Computed values

With PBEsol on HSE06 geometries, we obtain for P on C's site next to Ti on Si's site in 4H-SiC (space group P63mc) (4H polytype, charge 0, spin 1/2, on the quasi-cubic site of C and the quasi-cubic site of Si, about Cs symmetry, nucleus: Ti with 4 C at 1.97 to 2.40 Å, 1 P at 2.36 Å and 1 Si at 2.63 Å, part of the defect and with the most spin) (remark: transition-metal guests' couplings missed their lab check; not fully relaxed; much of the isotropic part may be the PAW potential's error; the orbital term is left out, and may be large) a ⁴⁷Ti isotropic hyperfine coupling constant of 17.8 MHz. With PBEsol on HSE06 geometries, we obtain for a complex of Ti replacing Zr and a F interstitial defect in monoclinic ZrO$_{2}$ (space group P2$_{1}$/c) (charge -2, spin 1/2, about C1 symmetry, nucleus: Ti with 7 O at 1.97 to 2.44 Å, part of the defect and with the most spin) (remark: transition-metal guests' couplings missed their lab check; much of the isotropic part may be the PAW potential's error; the orbital term is left out, and may be large) a ⁴⁷Ti isotropic hyperfine coupling constant of 30.0 MHz. With DD-PBE0 on HSE06 geometries, we obtain for a complex of Al replacing Ti and a H interstitial defect in rutile TiO$_{2}$ (charge -1, spin 1/2, about C1 symmetry, nucleus: Ti with 6 O at 1.97 to 2.04 Å, with the most spin) (remark: hardly checked against measurements for such a metal; much of the isotropic part may be the PAW potential's error; the orbital term is left out, and may be large) a ⁴⁷Ti isotropic hyperfine coupling constant of 21.7 MHz. With r²SCAN on HSE06 geometries, we obtain for Mo on Ti's site in tetragonal SrTiO3 (space group I4/mcm) (charge -1, spin 3/2, about C4h symmetry, nucleus: Ti with 6 O at 1.88 to 1.99 Å, 3.9 Å from the atom with the most spin, mean of 6 alike) (remark: hardly checked against measurements for such a metal; much of the isotropic part may be the PAW potential's error; some of the distortion may be the host's own; the orbital term is left out, and may be large; in a test radical the isotropic part was over 25% off the all-electron value) a ⁴⁷Ti isotropic hyperfine coupling constant of 0.92 MHz.